- Cd₄HgTe₅ (Imm2): Stillinger-Weber (force field) (remark: without LO-TO splitting) maximum zone-center phonon frequency (no LO-TO splitting) 202 cm-1
- InBP₂ (R3m): optB86b-vdW (remark: doubtful: it includes the strain energy of another functional's geometry) formation enthalpy 0.15 eV per atom
- Pb₂TeS (110) (P4/mmm), d_slab = 9.5 Å: HSE06@PBE ionization potential (IP) 4.61 eV
- Hf₃S₅Se (Cm): PBE+D3(BJ) (remark: doubtful) m_e* 0.53 m₀
- TiNbCN (11-20) (P3m1), d_slab = 7.4 Å: GGA-PBEsol surface energy σ 2.66 J/m2
- GeSSe, neutral Ge vacancy in a sheet, under -1% of biaxial strain in its plane, 36-atom cell: GGA-PBEsol (remark: doubtful) M_tot per cell 0.245 μ_B, maximum local spin moment 0.008 μ_B
- rock-salt AlN (110), d_slab = 21.5 Å: GGA-PBEsol EA 3.35 eV; vs measured: AlN (P63mc): electron affinity = 1.9 eV
- WMoTe4 (Pmn21), sheet, 1 layer: r²SCAN work function Φ 4.51 eV
- L12 PdPt₃ (111), d_slab = 9.1 Å: LDA (remark: doubtful) density of electronic states g(E) within roughly 0.2 eV on either side of the Fermi level 1.907 states/eV per atom
- Pb5Sn3Se8 (P2/m): HSEsol computed energy gap between occupied and unoccupied states 0.177 eV
- BaSrHfZrO₆ (100) (I-4), d_slab = 11.7 Å: GGA-PBEsol ionization potential (IP) 5.78 eV
- NbW2MoS8 (Pmm2), neutral O interstitial, 24-atom cell: GFN1-xTB (tight binding) density of electronic states g(E) within roughly 0.4 eV on either side of the Fermi level 0.334 states/eV per atom
- HfZr₃O₈ (Pmm2), Bi_Zr (site 2 of 2), 1 of 6 replaced: GGA-PBEsol length of lattice vector a 3.614 angstrom, b-axis length 7.213 angstrom, c-axis lattice parameter 5.228 angstrom, average of the 4 shortest interatomic distances from the doping site 2.195 angstrom, ΔV/V (per-atom volumes) 3.063 %
- SnMoS4 (Cm): PBE+D3(BJ) density of electronic states g(E) within roughly 0.2 eV on either side of the Fermi level 0.333 states/eV per atom
- AlBN₂ (Imm2): PET-OMat-S (machine-learned potential) (remark: doubtful: it includes the strain energy of another functional's geometry) formation enthalpy -0.96 eV per atom
- GeAsSe, Va_As (q = 0) in a sheet, supercell size: 24 atoms: GGA-PBEsol out-of-plane distance between the outermost atoms 3.717 angstrom, average displacement of first-nearest-neighbor atoms away from the defect site -0.036 angstrom, greatest distance moved by any host atom 0.832 angstrom
- BaSrTi₂Te₆ (P-6m2): PW91 density of electronic states g(E) within roughly 0.4 eV on either side of the Fermi level 0.501 states/eV per atom
- CaYAsS (110) (P4/mmm), d_slab = 11.4 Å: GGA-PBEsol surface energy σ 0.66 J/m2
- CoFe (100) (Cmmm), d_slab = 7.1 Å: GGA-PBE surface energy σ 2.54 J/m2
- AlGaMgO4 (R3m): PET-MAD-S 1.6 (machine-learned potential) cell volume per atom 10.3 Å³/atom
- fluorite-type LaH₂ (110) (Fm-3m), d_slab = 7.9 Å: revPBE+D3(BJ) density of electronic states g(E) within roughly 0.2 eV on either side of the Fermi level 0.302 states/eV per atom
- LaTaN₂O (Fmmm): WC (remark: doubtful: it includes the strain energy of another functional's geometry) formation enthalpy -2.28 eV per atom
- TaNbS2Se2 (C2/m): PBE+D3(BJ) mean spacing of neighbouring layers 6.193 angstrom
- FeRu₃ (0001) (P6₃/mmc), d_slab = 8.3 Å: GGA-PBEsol (remark: doubtful) mean nearest-neighbor separation 2.481 angstrom, separation of the film's two opposite outermost atomic planes 6.124 angstrom, minimum distance between any two atoms 2.460 angstrom